Calculated properties

Mg3WP4 [P-3] was studied in r²SCAN+rVV10, where its volume per atom equals 19.2 Å³/atom.